Calculated properties

Compound, System, Theory, Remark, "Initial-state contribution to the Ge 2p XPS binding-energy shift from the pristine crystal, averaged over 4 atoms 2.4 Å from the defect centre [eV]", "Initial-state contribution to the Ge 2p XPS binding-energy shift from the pristine crystal, averaged over 12 atoms 4.0 Å from the defect centre [eV]"
germanium-I, "Re substitutional (Re(Ge)), at the measured lattice, charge -1", r2SCAN, such values missed their lab check; one k-point can split like atoms by about 0.3 eV, -0.91, -0.29